First-principles data

Crystal  Space group  Functional  Density [g/cm³]  Energy above competing phases [meV/atom]  Cohesive energy [eV/atom]
cesium lanthanum telluride (CsLaTe₄)  P4/nbm  GGA-PBE  5.36  -1  3.47
Ba₈PdTe₅O₂₄  P2₁/m  r²SCAN  6.43  34  4.70